LAK on r2SCAN geometries run on amorphous In-Ga-Zn oxide (In:Ga:Zn = 1:1:2), O atom (neighbours Zn at 1.98 Å (which has 4 O), Zn at 2.00 Å (4 O), In at 2.15 Å (5 O), In at 2.25 Å (6 O); 2.56 Å from the defect) at an O vacancy (charge 0; the missing O was bonded to 1 In and 2 Zn; nearest metals Zn at 1.6 Å, Zn at 1.6 Å, In at 2.1 Å, Zn at 2.8 Å and In at 3.0 Å) (remark: such values missed their lab check; a learned potential made the glass) finished: ¹⁷O C_Q = 2.63 MHz, electric field gradient asymmetry parameter = 0.46
r²SCAN run on amorphous phase of In-Ga-Zn-O with 2:1:3 cation stoichiometry, O atom (bonded to 1 In, 1 Ga and 2 Zn at 1.92 to 2.17 Å), undefected host, quenched structure no. 6 (remark: such values missed their lab check; a learned potential made the glass) finished: ¹⁷O C_Q = -2.45 MHz, electric field gradient asymmetry parameter = 0.58
LAK on r2SCAN geometries run on amorphous Ga-Zn oxide (Ga:Zn = 2:1), O atom (bonded to 2 Ga and 2 Zn; 2.70 Å from the defect) at an O vacancy holding two H (charge 0; as two H on metals; the missing O was bonded to 2 Ga and 1 Zn; nearest metals Ga at 1.7 Å, Ga at 1.9 Å, Zn at 2.0 Å, Zn at 3.0 Å and Ga at 3.1 Å) (remark: such values missed their lab check; a learned potential made the glass) finished: ¹⁷O C_Q = -3.97 MHz
r²SCAN run on a-InZnO (In:Zn = 5:1), O atom (bonded to 4 In; 3.94 Å from the defect) at an O vacancy (charge +2; the missing O was bonded to 2 In and 2 Zn; nearest metals Zn at 2.3 Å, In at 2.4 Å, In at 2.4 Å, Zn at 2.7 Å and In at 3.8 Å) (remark: such values missed their lab check; a learned potential made the glass) finished: ¹⁷O C_Q = 2.51 MHz, electric field gradient asymmetry parameter = 0.66
HSE06 on r2SCAN geometries run on a-InGaO (In:Ga = 2:1), O atom (bonded to 3 In at 2.06 to 2.20 Å), undefected host, quenched structure no. 4 (remark: such values missed their lab check; a learned potential made the glass) finished: ¹⁷O C_Q = 4.73 MHz
HSE06 on r2SCAN geometries run on a-GaZnO (Ga:Zn = 5:1), O atom (bonded to 2 Ga and 1 Zn; to 3 Ga and 1 Zn without the defect; 3.19 Å from the defect) at an O vacancy holding one H (charge -1; as H on metal; the missing O was bonded to 3 Ga; nearest metals Ga at 1.9 Å, Ga at 2.0 Å, Ga at 2.5 Å, Ga at 2.9 Å and Zn at 3.0 Å) (remark: such values missed their lab check; a learned potential made the glass; metals trap two of the electrons; includes a lasting rearrangement of the glass) finished: ¹⁷O C_Q = 4.47 MHz
HSE06 on r2SCAN geometries run on amorphous phase of In-Ga-Zn-O with 1:4:1 cation stoichiometry, O atom (bonded to 1 Ga and 2 Zn; to 2 Ga and 2 Zn without the defect; 3.06 Å from the defect) at an O vacancy (charge +2; the missing O was bonded to 1 In, 2 Ga and 1 Zn; nearest metals In at 2.4 Å, Ga at 2.5 Å, Zn at 2.7 Å, Ga at 2.8 Å and Zn at 3.2 Å) (remark: such values missed their lab check; a learned potential made the glass; includes a lasting rearrangement of the glass) finished: ¹⁷O C_Q = 3.70 MHz
HSE06 on r2SCAN geometries run on amorphous In-Zn oxide (In:Zn = 1:5), O atom (bonded to 1 In and 3 Zn; 3.39 Å from the defect) at an O vacancy holding two H (charge 0; as two H on metals; the missing O was bonded to 2 In and 2 Zn; nearest metals Zn at 2.1 Å, Zn at 2.1 Å, In at 2.2 Å, In at 2.8 Å and Zn at 3.2 Å) (remark: such values missed their lab check; a learned potential made the glass) finished: ¹⁷O C_Q = -2.56 MHz